Computed values

SiCl3F adsorbed on the (131) surface of C54-phase TiSi2 with mixed Si/Ti termination (lattice parameters a < b < c)
functional: rev-vdW-DF2
shortest bond from adsorbate Cl to surface Ti: 2.71 Å
F-Si bond length within the adsorbate: 1.59 Å
longest Si-Cl bond length within the adsorbate: 2.07 Å